Calculations on the (100) surface plane of BaPRuZn (space group P4/nmm, no. 129) (film thickness 5.9 Å) with HSE06 hybrid DFT yield a work function φ of 3.1 eV.